DFT results

Ga4Sc2Sr (space group Immm, orthorhombic) by r2SCAN → colour CIELAB (L*) 71, colour CIELAB (a*) 4, colour CIELAB (b*) 2, colour CIELAB (C*) 4
ScZr2Ni (space group Cmcm) by r2SCAN → colour CIELAB (L*) 82, colour CIELAB (a*) -1, colour CIELAB (b*) 3, colour CIELAB (C*) 4
O6RbTe2 (space group Fd-3m, cubic) by r2SCAN → colour CIELAB (L*) 32, colour CIELAB (a*) 52, colour CIELAB (b*) 22, colour CIELAB (C*) 56
Au2IrZn3Zr3 (space group P-62m, hexagonal) by r2SCAN → colour CIELAB (L*) 77, colour CIELAB (a*) -1, colour CIELAB (b*) 1, colour CIELAB (C*) 2
NiRhRuV (space group Pmmm, orthorhombic) by r2SCAN → colour CIELAB (L*) 88, colour CIELAB (a*) 0.00, colour CIELAB (b*) 1, colour CIELAB (C*) 1
Ba2Ag4Zn3Al (space group P-4m2) by r2SCAN → colour CIELAB (L*) 89, colour CIELAB (a*) -2, colour CIELAB (b*) 2, colour CIELAB (C*) 3
CuSi2V (space group P4/nmm, tetragonal) by r2SCAN → colour CIELAB (L*) 78, colour CIELAB (a*) 1, colour CIELAB (b*) 3, colour CIELAB (C*) 3
SrCa2Zn2Ga2 (space group R-3m) by r2SCAN → colour CIELAB (L*) 82, colour CIELAB (a*) -3, colour CIELAB (b*) 13, colour CIELAB (C*) 13